compound & symmetry & system & theory & remark & ΔH$_{sol}$ at saturation [eV] & solute misfit volume [Å³ per solute atom] \\
\hline
Ti$_3$Se$_4$ & C2/m, no. 12 & Si in dilute solid solution & r²SCAN & it replaces Se & 1.31 & -4.9 \\